formula & system & method & remark & change in adsorption energy from the clean surface (positive if weaker) [eV] \\
\hline
HCOOH adsorbed on a (211) iridium surface already carrying 1.6 acetylacetonate groups per square nanometer & 1.82 nm² cell, acac: acetylacetonate & r2SCAN+rVV10//rev-vdW-DF2 & the same calculation in rev-vdW-DF2 missed its lab check on clean surfaces; the layer rearranges into a lower form than its reference; the search may have missed a lower arrangement of the layer; the clean surface's cell may differ in width & 0.13 \\
HI adsorbed on Si-terminated NbSi2(10-12) precovered with 9.8 Si per nm² & 1.53 nm² cell & optB88-vdW//rev-vdW-DF2 & the same calculation in rev-vdW-DF2 missed its lab check on clean surfaces; an adsorbed state may be short-lived; it binds differently on the clean surface & -0.01 \\
O* on Mo(321) at an acac* precoverage of 1.8 nm⁻² & 1.67 nm² cell, acac: acetylacetonate & rev-vdW-DF2 & this method missed its lab check on clean surfaces; the layer has a lower arrangement that the search missed; the clean surface's cell may differ in width & -0.10 \\
H$_2$ adsorbed on a (211) rhodium surface already carrying 2.2 ethylcyclopentadienyl ligands per square nanometer & cell cross-section 1.78 nm^2 & RPBE//rev-vdW-DF2 & the same calculation in rev-vdW-DF2 missed its lab check on clean surfaces; it may split as it lands; the search may have missed a lower arrangement of the layer; the clean surface's cell may differ in width; it binds differently on the clean surface & 0.46 \\
CH$_3$ at the Al-terminated (100) surface of RuAl precovered by 2.5 acac per nm² & 1.61 nm² cell, acac: acetylacetonate & optB88-vdW//rev-vdW-DF2 & the same calculation in rev-vdW-DF2 missed its lab check on clean surfaces; the clean surface's cell may differ in width & 0.01 \\
AlI3 adsorbed on Al/Sc-terminated Al3Sc(111) precovered with 2.5 (MeCp) per nm² & cell cross-section 2.03 nm^2 & rev-vdW-DF2 & this method missed its lab check on clean surfaces; the surface itself rearranges; it may split as it lands; may include a further rebuilding of the surface; the clean surface's cell may differ in width & 0.91 \\
CH$_3$ on Ru(0001) with 1.9 chd nm⁻² preadsorbed & 1.59 nm² cell, chd: 1,3-cyclohexadiene & RPBE//rev-vdW-DF2 & the same calculation in rev-vdW-DF2 missed its lab check on clean surfaces; the clean surface's cell may differ in width & 0.22 \\
AlH(CH$_3$)$_2$* on Al-terminated θ-CuAl$_2$(001) with 2.2 hfac/nm² & 1.83 nm² cell, hfac: hexafluoroacetylacetonate & r2SCAN+rVV10//rev-vdW-DF2 & the same calculation in rev-vdW-DF2 missed its lab check on clean surfaces; the layer rearranges into a lower form than its reference; the search may have missed a lower arrangement of the layer; the clean surface's cell may differ in width & -0.07 \\
WCl6 adsorbed on Si-terminated tetragonal WSi2(112) precovered with 4.8 I per nm² & 1.24 nm² cell & RPBE//rev-vdW-DF2 & the same calculation in rev-vdW-DF2 missed its lab check on clean surfaces; the layer rearranges into a higher form than its reference, and a lower one may exist; an adsorbed state may be short-lived; it binds differently on the clean surface & 2.16 \\
SiH$_2$I adsorbed on Co/Si-terminated CoSi(100) precovered with 1.3 iPr-amd per nm² & 1.56 nm² cell, iPr-amd: N,N'-diisopropylacetamidinate & rev-vdW-DF2 & this method missed its lab check on clean surfaces; the clean surface's cell may differ in width & -0.10 \\
SiH3SiHSiH3 adsorbed on Si-terminated tetragonal MoSi2(112) precovered with 2.4 (CH3)3CN per nm² & 1.65 nm² cell & r2SCAN+rVV10//rev-vdW-DF2 & the same calculation in rev-vdW-DF2 missed its lab check on clean surfaces; the layer rearranges into a higher form than its reference, and a lower one may exist; the clean surface's cell may differ in width & 0.52 \\
SiH$_4$/Si-terminated Mo$_3$Si(110) with an F precoverage of 17.7 nm⁻² & cell cross-section 1.35 nm^2 & r2SCAN+rVV10//rev-vdW-DF2 & the same calculation in rev-vdW-DF2 missed its lab check on clean surfaces; the surface itself rearranges; it may split as it lands; it binds differently on the clean surface & 1.33 \\
PtF$_6$ on the Si-terminated PtSi(011) surface (axes b < a < c) with a precoverage of 5.1 F per nm² & cell cross-section 1.58 nm^2 & r2SCAN+rVV10//rev-vdW-DF2 & the same calculation in rev-vdW-DF2 missed its lab check on clean surfaces; the surface itself rearranges; an adsorbed state may be short-lived; it may split as it lands & 2.48 \\
SiHCl3 adsorbed on Si-terminated TaSi2(10-12) precovered with 7.9 Br per nm² & 1.53 nm² cell & rev-vdW-DF2 & this method missed its lab check on clean surfaces; the surface itself rearranges; an adsorbed state may be short-lived; the layer has a lower arrangement that the search missed; may include a further rebuilding of the surface & 0.06 \\
SiH3SiHSiH3 adsorbed on Si-terminated CoSi2(111) precovered with 2.7 Me-amd per nm² & 1.49 nm² cell, Me-amd: N,N'-dimethylacetamidinate & optB88-vdW//rev-vdW-DF2 & the same calculation in rev-vdW-DF2 missed its lab check on clean surfaces; a bond is so stretched that an adsorbate may be little more than its pieces; an adsorbed state may be short-lived; the layer has a lower arrangement that the search missed; the clean surface was searched harder than the layer; the clean surface's cell may differ in width & 0.87 \\